First-principles data

PtAgBi2O6 (#146), neutral Ag_Bi (site 2 of 2), 30-atom host supercell / BLYP (remark: doubtful: the average over energy may be far from the value at the Fermi level itself, and can even change the other way) / electronic DOS in a window of about ±0.4 eV centered on the Fermi energy 0.367 states/eV per atom
YZrCo2 (#123) / GGA-PBEsol / electronic DOS in a window of about ±0.4 eV centered on the Fermi energy 0.835 states/eV per atom / spin polarisation of the electronic states near the Fermi level -4.21 % / maximum site-projected spin moment 0.514 μB
FeBiO4 (Cmmm), neutral O interstitial, 24-atom cell / r2SCAN meta-GGA / electronic DOS in a window of about ±0.4 eV centered on the Fermi energy 0.191 states/eV per atom / spin polarisation of the electronic states near the Fermi level -9.47 % / maximum site-projected spin moment 3.944 μB
Ta2AgF12 (P-1), O substituting for F (site 4 of 6), 1 in 24 / HSE06+D3(BJ) / electronic DOS in a window of about ±0.4 eV centered on the Fermi energy 0.094 states/eV per atom
Zr2TaMoC4 (#1) / HSE03+SOC / electronic DOS in a window of about ±0.4 eV centered on the Fermi energy 0.314 states/eV per atom
TaNb2WS8 (#44), neutral Ta_Nb, 24-atom host supercell / r2SCAN+D3(BJ)-ATM (remark: doubtful: the cells may differ in a second way, such as a distortion that only some of them made, so their differences needn't come from the stated change) / electronic DOS in a window of about ±0.4 eV centered on the Fermi energy 0.493 states/eV per atom
Sr3MgIn2 (#10) / MVS / electronic DOS in a window of about ±0.4 eV centered on the Fermi energy 0.577 states/eV per atom
LaCo2SiP (#107), Se_P, 1 in every 5 substituted / rMS-RPBEl / electronic DOS in a window of about ±0.4 eV centered on the Fermi energy 0.551 states/eV per atom / spin polarisation of the electronic states near the Fermi level 17.68 % / cell spin magnetic moment 6.699 μB / maximum site-projected spin moment 0.781 μB
Ca2Ni4InSi3 (#115) / GGA-PBEsol / electronic DOS in a window of about ±0.4 eV centered on the Fermi energy 0.593 states/eV per atom
Pd15CuIn4 (#123), neutral V_In (site 2 of 2), 40-atom host supercell / GGA-PBEsol / electronic DOS in a window of about ±0.4 eV centered on the Fermi energy 0.886 states/eV per atom
Ba6PtAu2Zn (R3), neutral Au vacancy (next to 1 Zn), 30-atom cell / r2SCAN meta-GGA / electronic DOS in a window of about ±0.4 eV centered on the Fermi energy 0.812 states/eV per atom
Sc3HfZr2Ru3Ir3 (#44) / DFT-LDA / electronic DOS in a window of about ±0.4 eV centered on the Fermi energy 0.370 states/eV per atom
Pd3NiGe4 (#6), neutral Pd_Ni, 32-atom host supercell / HSE06 hybrid DFT / electronic DOS in a window of about ±0.4 eV centered on the Fermi energy 0.231 states/eV per atom
Pd5GaP (#123), In_Ga, 1 in every 4 substituted / r2SCAN+D3(BJ)+SOC / electronic DOS in a window of about ±0.4 eV centered on the Fermi energy 0.183 states/eV per atom
Ba3ZrCr2O9 (#164) / BEEF-vdW / electronic DOS in a window of about ±0.4 eV centered on the Fermi energy 0.360 states/eV per atom / spin polarisation of the electronic states near the Fermi level 99.89 % / maximum site-projected spin moment 1.955 μB
CaNi2Ga (C2/m), Na substituting for Ca (20-fold site), 1 in 9 / GGA-PBEsol / electronic DOS in a window of about ±0.4 eV centered on the Fermi energy 0.519 states/eV per atom
Sc2Ti2Sn2O (#139) / HSE06 hybrid DFT / electronic DOS in a window of about ±0.4 eV centered on the Fermi energy 0.680 states/eV per atom
Pt7In (#225), Ga_In, 1 in every 8 substituted / r2SCAN meta-GGA / electronic DOS in a window of about ±0.4 eV centered on the Fermi energy 1.105 states/eV per atom
Ra2CaPtO6 (#225), neutral V_Ca, 40-atom host supercell / GGA-PBEsol / electronic DOS in a window of about ±0.4 eV centered on the Fermi energy 0.673 states/eV per atom
Hf6NiSi2 (#189), Al_Si, 1 in every 6 substituted / r2SCAN meta-GGA / electronic DOS in a window of about ±0.4 eV centered on the Fermi energy 0.788 states/eV per atom
Ti3Ir2CuGaAl2 (#38), neutral Ga_Al, 27-atom host supercell / GGA-PBEsol / electronic DOS in a window of about ±0.4 eV centered on the Fermi energy 0.508 states/eV per atom
Hf2Zr3Se7Te3 (#1), As_Se (site 4 of 7), 1 in every 14 substituted / DFT-LDA / electronic DOS in a window of about ±0.4 eV centered on the Fermi energy 0.209 states/eV per atom
CaY3Al8 (#160) / mBEEF / electronic DOS in a window of about ±0.4 eV centered on the Fermi energy 0.488 states/eV per atom
Mg3YRhNi7 (#8), Cd_Mg (next to 1 Mg, 9 Ni, 3 Rh and 3 Y), 1 in every 9 substituted / AM05 / electronic DOS in a window of about ±0.4 eV centered on the Fermi energy 0.954 states/eV per atom
Cr4AgZnSe8 (#119), I_Se (next to 1 Ag and 3 Cr), 1 in every 16 substituted / DFT-LDA / electronic DOS in a window of about ±0.4 eV centered on the Fermi energy 0.292 states/eV per atom / spin polarisation of the electronic states near the Fermi level 75.73 % / cell spin magnetic moment 23.04 μB / maximum site-projected spin moment 3.314 μB
WNi6Ga (#123) / r2SCAN meta-GGA / electronic DOS in a window of about ±0.4 eV centered on the Fermi energy 0.720 states/eV per atom
Co2Pt2Ni5 (#12) / BLYP / electronic DOS in a window of about ±0.4 eV centered on the Fermi energy 1.339 states/eV per atom / spin polarisation of the electronic states near the Fermi level -59.34 % / maximum site-projected spin moment 1.773 μB
La2PdCu3Sn4 (C222) / r2SCAN meta-GGA / electronic DOS in a window of about ±0.4 eV centered on the Fermi energy 0.421 states/eV per atom
La6PdIn2 (P-62m) / r2SCAN+SOC / electronic DOS in a window of about ±0.4 eV centered on the Fermi energy 1.252 states/eV per atom
HfZrTi4N6 (#156), neutral Hf_Ti (site 1 of 4), 48-atom host supercell / HSE06 hybrid DFT / electronic DOS in a window of about ±0.4 eV centered on the Fermi energy 0.317 states/eV per atom
TiV5Sb2 (P-4m2), In substituting for Sb, 1 in 8 / optB88-vdW / electronic DOS in a window of about ±0.4 eV centered on the Fermi energy 1.236 states/eV per atom
Ti2S3 (#163), neutral V_Ti (site 1 of 3), 40-atom host supercell / r2SCAN+D3(BJ) / electronic DOS in a window of about ±0.4 eV centered on the Fermi energy 0.494 states/eV per atom